DFT results

* GaAs(001)-β2(2×4), clean, neutral Be atom on Ga's site, surface supercell of 2.55 nm²: r2SCAN+rVV10 (remark: a carrier lies partly on the slab's underside) mean length of the Be atom's bonds to the host (in the second atomic layer (a fourfold site)) 2.32 Å, mean length of the Be atom's bonds to the host (in the second atomic layer (a threefold site)) 2.21 Å, mean length of the Be atom's bonds to the host (in the fourth atomic layer) 2.27 Å, average Be–host bond length for Be in the sixth atomic layer 2.26 angstrom
* hydrogen-terminated GaN(0001) surface, neutral Be atom on Ga's site, 0.75 ML H coverage, 1.05 nm² surface cell: r2SCAN+rVV10 (remark: the polar slab has an unscreened field) mean length of the Be atom's bonds to the host (in the top atomic layer (a covered site)) 1.72 Å, mean length of the Be atom's bonds to the host (in the top atomic layer (a threefold site)) 1.71 Å, d_mean of the Be–host bonds, Be in the 3rd atomic layer 1.82 angstrom, mean length of the Be atom's bonds to the host (in the fifth atomic layer) 1.82 Å